DFT results

With HSE06, we obtain for a (110)-oriented surface of Ta2Ti (I4/mmm) (film thickness 7.0 Å) a work function of 4.93 eV.

With r2SCAN+rVV10, we obtain for a (0001)-oriented surface of NiFe3 (R-3m) (film thickness 4.0 Å) a work function of 3.86 eV.

With r2SCAN, we obtain for the (11-20) surface of Mn2ZnC (R3m) (8.4 Å film) (remark: doubtful) a work function of 4.09 eV.

With PBEsol, we obtain for a (100) film of Sc2Pt2Ga (about 8 Å thick (on the ordered crystal's own axes), with Al for the outermost Ga) a work function of 4.27 eV.

Calculations on a (001)-oriented surface of Ag4BaSb2 (P42/mnm) (film thickness 11.2 Å) with r2SCAN yield a work function of 4.02 eV.

Calculations on a (100)-oriented surface of Sn3CuBa (I4mm) (film thickness 4.9 Å) with r2SCAN yield a work function of 3.89 eV.

With LDA, we obtain for a (100) slab of Ru2TaGe (slab thickness of about 8 Å, indexed in the ordered cell, Ru atoms nearest the surface replaced with Fe) a work function of 4.65 eV.

With HSE06, we obtain for a (001)-oriented surface of PdYGe2 (Cmcm) (film thickness 6.4 Å) a work function of 4.07 eV.

Calculations on a (001)-oriented surface of Ti6C2O (P42/mnm) (film thickness 9.2 Å) with HSEsol yield a work function of 3.18 eV.

With PBEsol, we obtain for a (11-20) film of LaYCu2Si2 (about 8 Å thick (on the ordered crystal's own axes), with Au for the outermost Cu) a work function of 3.79 eV.

With PBEsol, we obtain for a (001)-oriented surface of YGeBi (Cmcm) (film thickness 8.3 Å) a work function of 3.75 eV.

With vdW-DF-C09, we obtain for the (101) surface of CoNi4Si10 (I4/m) (9.1 Å film) a work function of 4.87 eV.